Calculated properties

| Formula | Space group | Method | Remark | Result |
|---|---|---|---|---|
| CdLaMgSc | Imm2 | PBEsol | - | DOS within ~0.4 eV of EF 1.085 states/eV per atom; maximum zone-centre phonon frequency ω_max of the modelled cell 215.9 cm-1 |
| C3Ta2V | P4/nmm | BEEF-vdW | - | DOS within ~0.4 eV of EF 0.448 states/eV per atom |
| Cu2O3Sr | Pmmn | HSE06 | - | DOS within ~0.4 eV of EF 0.232 states/eV per atom |
| Mn8B3C | P422 | LAK | - | DOS within ~0.4 eV of EF 1.013 states/eV per atom |
| FeHfSb2 | P-3m1 | AM05 | - | DOS within ~0.4 eV of EF 0.673 states/eV per atom |
| Ti2NbFe2Pd | I4/mmm | r2SCAN | - | DOS within ~0.4 eV of EF 0.686 states/eV per atom; maximum zone-centre phonon frequency ω_max of the modelled cell 338.3 cm-1 |
| Ti3TaNb2W3Al3 | Cmm2 | WC | - | DOS within ~0.4 eV of EF 0.587 states/eV per atom |
| Hf2TaNbSi2 | Immm | PBEsol | doubtful: it relaxed to a cell whose proportions differ from the given one's by over 8% | DOS within ~0.4 eV of EF 0.485 states/eV per atom; maximum zone-centre phonon frequency ω_max of the modelled cell 373.7 cm-1 |